Simulation summary

compound; space group; case; method; remark; result
ZrFe6Ge6; P6/mmm; gap: HSE06, wavelength: 365, period: 100, width: 30, height: 150; an index that was given by hand; with an index that was given by hand; "wire-grid extinction ratio at 365 nm 34.6 dB; wire-grid transmittance at 365 nm 67 %; film's refractive index n at 365 nm 2.65; film's extinction coefficient k at 365 nm 3.28"
Hf4GaSi; P4/mcc, tetragonal; -; r2SCAN; -; volume 19.0 Å³/atom
KLi2As; Pmmn, orthorhombic; -; ensemble Monte Carlo (on r2SCAN's valleys corrected by HSE06); -; "fall of the electrons' velocity between the field of its maximum and twice that field 30 %; maximum drift velocity of electrons 1.24 10⁷ cm/s; field at which electrons reach 90% of their maximum velocity 67 kV/cm; electron mobility along the field by Monte Carlo 190 cm²/(V s); field at the electrons' peak velocity 91 kV/cm; mean energy of electrons at 100 kV/cm 0.334 eV"
half-Heusler YNiBi; F-43m; -; r2SCAN; -; electronic permittivity by r2SCAN 19.65
HfBeBi; P4/nmm, tetragonal; -; r2SCAN+rVV10; -; net magnetic moment 0.00 μB/atom
LiGaSe2; Pna21; -; r2SCAN; -; "lattice thermal conductivity along a at 300 K by the Boltzmann equation in r2SCAN 7.46 W/(m K); lattice thermal conductivity along b at 300 K by the Boltzmann equation in r2SCAN 7.09 W/(m K); lattice thermal conductivity along c at 300 K by the Boltzmann equation in r2SCAN 8.50 W/(m K); free path beyond which half of the heat is carried at 300 K by the Boltzmann equation in r2SCAN 127.5 nm; mean lattice thermal conductivity with one isotope of each element at 300 K by the Boltzmann equation in r2SCAN 7.94 W/(m K); share of the heat-carrying phonons' scattering that is by four-phonon collisions at 300 K by the Boltzmann equation in r2SCAN 13.0 %"
Mg2ZnO3; P-3m1, trigonal; temperature: 300, mass of: Zn, mass: 24.3; Boltzmann equation in r2SCAN+rVV10, with Zn's mass set to 24.3; -; "share of the lattice thermal conductivity that is tunnelling between modes at 300 K by the Boltzmann equation in r2SCAN, with one element's mass changed 2.64 %; share of the heat-carrying phonons' scattering that is by four-phonon collisions at 300 K by the Boltzmann equation in r2SCAN, with one element's mass changed 11.2 %; free path beyond which half of the heat is carried at 300 K by the Boltzmann equation in r2SCAN, with one element's mass changed 21.6 nm; lattice thermal conductivity along a at 300 K by the Boltzmann equation in r2SCAN, with one element's mass changed 27.86 W/(m K); lattice thermal conductivity along b at 300 K by the Boltzmann equation in r2SCAN, with one element's mass changed 27.86 W/(m K); lattice thermal conductivity along c at 300 K by the Boltzmann equation in r2SCAN, with one element's mass changed 22.96 W/(m K)"
PdIn6Sn2; C2, monoclinic; (010) surface plane; r2SCAN+rVV10; -; surface energy 0.69 J/m2
GdMoO5; P2_1/c, monoclinic; -; r2SCAN; -; "shear modulus 29 GPa; Young's modulus 77 GPa"
CaIrB; Cmce, orthorhombic; -; r2SCAN; -; "density 7.49 g/cm³; energy above competing phases 16 meV/atom; cohesive energy 5.77 eV/atom; states at Fermi level 0.29 per eV per atom"
SrMg2Ga2N4; Cm, monoclinic; -; TASK; -; calculated excess of the least direct gap over the band gap in TASK 0.00 eV
CuSbP2Se6; R-3, rhombohedral; -; HSE06 with spin-orbit coupling; -; calculated band gap 1.59 eV
AgGaCr4S8; F-43m, cubic; (110) surface plane; r2SCAN; -; surface energy 0.90 J/m2
CsCrO3F; Cc, monoclinic; -; HSE06 with spin-orbit coupling; -; calculated band gap 4.44 eV
PbAs2O6; P-31m, trigonal; -; r2SCAN; -; "density-of-states mass of the electrons 0.38 mₑ; density-of-states mass of the holes 1.10 mₑ; electrons' least distance to the next band, among the states near their edge 2.07 eV; electron mass in the lightest direction 0.37 mₑ; electron mass in the heaviest direction 0.42 mₑ; distance from the electrons' edge to the other spin's 0.00 eV"
Li2GeTe3; Cmc2_1, orthorhombic; -; r2SCAN; -; volume 30.8 Å³/atom